Task: estimate the HSE06 + SOC result for negative charge carriers (e⁻) in rhombohedral Bi4Te3S3 (space group R3m).
Answer: thermopower at 900 K for a doping level of 1e+18 cm⁻³ -20 μV/K and thermopower at 900 K for a doping level of 1e+19 cm⁻³ -40 μV/K

Task: estimate the r2SCAN + SOC result for p-type carriers in rhombohedral SrAl2Sb2 (strontium aluminum antimonide) (space group R-3m) (remark: The undoped crystal's own electrons and holes change the coefficient by 10 μV/K or more up to 10¹⁸ per cm³ at 300 K, up to 10¹⁹ at 600 K and up to 10¹⁹ at 900 K, and the second set's often at heavier doping and lower temperature too. Those values, of which some even have their sign reversed, hang on the gap, and on giving electrons and holes the same relaxation time. r2SCAN usually makes a gap too narrow. HSE06 gives these bands a gap of 0.29 eV).
Answer: thermopower at 900 K for a doping level of 1e+19 cm⁻³ 0 μV/K

Task: estimate the HSE06 + SOC result for electrons in ZnGeAsP (space group R3m).
Answer: thermopower at 900 K for a doping level of 1e+18 cm⁻³ -65 μV/K, thermopower at 900 K for a doping level of 1e+19 cm⁻³ -102 μV/K and thermopower at 900 K for a doping level of 1e+20 cm⁻³ -159 μV/K

Q: What does r2SCAN + SOC give for negative charge carriers (e⁻) in beta-stannous pyrophosphate (space group P-1)?
A: The thermopower at 900 K for a doping level of 1e+21 cm⁻³ is -55 μV/K.

Task: estimate the HSE06 + SOC result for negative charge carriers (e⁻) in γ-germanium nitride (space group Fd-3m).
Answer: thermopower at 900 K for a doping level of 1e+18 cm⁻³ -613 μV/K, thermopower at 900 K for a doping level of 1e+19 cm⁻³ -416 μV/K, thermopower at 900 K for a doping level of 1e+20 cm⁻³ -226 μV/K and thermopower at 900 K for a doping level of 1e+21 cm⁻³ -80 μV/K

Q: What does HSE06 + SOC give for p-type carriers in tetragonal Sr2CaPN (space group P4/mmm)?
A: The thermopower at 900 K for a doping level of 1e+18 cm⁻³ is 612 μV/K, the thermopower at 900 K for a doping level of 1e+19 cm⁻³ is 421 μV/K, the thermopower at 900 K for a doping level of 1e+20 cm⁻³ is 235 μV/K and the thermopower at 900 K for a doping level of 1e+21 cm⁻³ is 97 μV/K.

Task: estimate the r2SCAN + SOC result for negative charge carriers (e⁻) in hexagonal Zn4InGaO7 (zinc indium gallium oxide) (space group P6_3/mmc).
Answer: thermopower at 900 K for a doping level of 1e+20 cm⁻³ -93 μV/K

Task: estimate the HSE06 + SOC result for p-type carriers in orthorhombic Rb2SnAs2 (rubidium tin arsenide) (space group Ibam).
Answer: thermopower at 900 K for a doping level of 1e+18 cm⁻³ 727 μV/K, thermopower at 900 K for a doping level of 1e+19 cm⁻³ 529 μV/K, thermopower at 900 K for a doping level of 1e+20 cm⁻³ 334 μV/K and thermopower at 900 K for a doping level of 1e+21 cm⁻³ 156 μV/K

Q: What does HSE06 + SOC give for negative charge carriers (e⁻) in tetragonal Ti2Pt2GaSb (titanium platinum gallium antimonide) (space group I-42d)?
A: The thermopower at 900 K for a doping level of 1e+18 cm⁻³ is -759 μV/K, the thermopower at 900 K for a doping level of 1e+19 cm⁻³ is -598 μV/K, the thermopower at 900 K for a doping level of 1e+20 cm⁻³ is -401 μV/K and the thermopower at 900 K for a doping level of 1e+21 cm⁻³ is -209 μV/K.

Task: estimate the r2SCAN + SOC result for p-type carriers in orthorhombic SrIrIn4 intermetallic (space group Pmma) (remark: The undoped crystal's own electrons and holes change the coefficient by 10 μV/K or more up to 10²¹ per cm³ at 300 K, up to 10²¹ at 600 K and up to 10²¹ at 900 K, and the second set's often at heavier doping and lower temperature too. Those values hang on the overlap, and on giving electrons and holes the same relaxation time).
Answer: thermopower at 900 K for a doping level of 1e+18 cm⁻³ 7 μV/K, thermopower at 900 K for a doping level of 1e+19 cm⁻³ 7 μV/K, thermopower at 900 K for a doping level of 1e+20 cm⁻³ 7 μV/K and thermopower at 900 K for a doping level of 1e+21 cm⁻³ 6 μV/K

Q: What does r2SCAN + SOC give for p-type carriers in orthorhombic IrGa2 intermetallic (space group Cmcm) (remark: The undoped crystal's own electrons and holes change the coefficient by 10 μV/K or more up to 10²¹ per cm³ at 300 K, up to 10²¹ at 600 K and up to 10²¹ at 900 K, and the second set's often at heavier doping and lower temperature too. Those values hang on the overlap, and on giving electrons and holes the same relaxation time. HSE06 gives these bands no gap)?
A: The thermopower at 900 K for a doping level of 1e+18 cm⁻³ is 3 μV/K, the thermopower at 900 K for a doping level of 1e+19 cm⁻³ is 3 μV/K and the thermopower at 900 K for a doping level of 1e+20 cm⁻³ is 3 μV/K.

Task: estimate the HSE06 result for p-type carriers in delafossite PrCuO2.
Answer: thermopower at 900 K for a doping level of 1e+18 cm⁻³ 862 μV/K, thermopower at 900 K for a doping level of 1e+19 cm⁻³ 664 μV/K, thermopower at 900 K for a doping level of 1e+20 cm⁻³ 466 μV/K and thermopower at 900 K for a doping level of 1e+21 cm⁻³ 268 μV/K

Task: estimate the r2SCAN + SOC result for electrons in Ge3As2Te6 (space group R-3m) (remark: The undoped crystal's own electrons and holes change the coefficient by 10 μV/K or more up to 10¹⁸ per cm³ at 300 K, up to 10²⁰ at 600 K and up to 10²⁰ at 900 K, and the second set's often at heavier doping and lower temperature too. Those values, of which some even have their sign reversed, hang on the gap, and on giving electrons and holes the same relaxation time. r2SCAN usually makes a gap too narrow).
Answer: thermopower at 900 K for a doping level of 1e+18 cm⁻³ 20 μV/K, thermopower at 900 K for a doping level of 1e+19 cm⁻³ -2 μV/K, thermopower at 900 K for a doping level of 1e+20 cm⁻³ -163 μV/K and thermopower at 900 K for a doping level of 1e+21 cm⁻³ -150 μV/K

Task: estimate the r2SCAN + SOC result for p-type carriers in rhombohedral BiSb3Te6 (space group R-3m) (remark: The undoped crystal's own electrons and holes change the coefficient by 10 μV/K or more up to 10¹⁸ per cm³ at 300 K, up to 10¹⁹ at 600 K and up to 10²⁰ at 900 K, and the second set's often at heavier doping and lower temperature too. Those values hang on the gap, and on giving electrons and holes the same relaxation time. r2SCAN usually makes a gap too narrow. HSE06 gives these bands a gap of 0.14 eV).
Answer: thermopower at 900 K for a doping level of 1e+18 cm⁻³ 49 μV/K

Task: estimate the r2SCAN + SOC result for holes in hexagonal Sb2Te (space group P-3m1) (remark: The undoped crystal's own electrons and holes change the coefficient by 10 μV/K or more up to 10¹⁹ per cm³ at 300 K, up to 10²⁰ at 600 K and up to 10²⁰ at 900 K, and the second set's often at heavier doping and lower temperature too. Those values, of which some even have their sign reversed, hang on the gap, and on giving electrons and holes the same relaxation time. r2SCAN can close a real gap).
Answer: thermopower at 900 K for a doping level of 1e+18 cm⁻³ -16 μV/K, thermopower at 900 K for a doping level of 1e+19 cm⁻³ -8 μV/K and thermopower at 900 K for a doping level of 1e+21 cm⁻³ 62 μV/K

Q: What does HSE06 + SOC give for p-type carriers in monoclinic Sr(BrO3)2·H2O (space group C2/c) (remark: The holes are so heavy that they may hop rather than move in bands, which the calculation assumes)?
A: The thermopower at 900 K for a doping level of 1e+18 cm⁻³ is 852 μV/K, the thermopower at 900 K for a doping level of 1e+19 cm⁻³ is 654 μV/K, the thermopower at 900 K for a doping level of 1e+20 cm⁻³ is 455 μV/K and the thermopower at 900 K for a doping level of 1e+21 cm⁻³ is 257 μV/K.